{"compound": "ordered Hg₀.₅Zn₀.₅S₀.₅Se₀.₅", "space_group": "R3m, No. 160", "method": "MACE-MPA-0 (machine-learned potential)", "formation energy from the elements [eV/atom]": -0.45}